## Ge₃PdPt₇Si₅ (Pm, no. 6), neutral vacancy on the Ge sublattice (V_{Ge}) (next to 2 Ge, 2 Pd and 4 Pt), 32-atom cell
r2SCAN+SOC results
electronic density of states near the Fermi level (within about 0.4 eV): 0.237 states/eV per atom

## YRh2Pt (C2/m), neutral Y vacancy (16-fold site), 36-atom cell
DFT-r2SCAN results
electronic density of states near the Fermi level (within about 0.4 eV): 0.761 states/eV per atom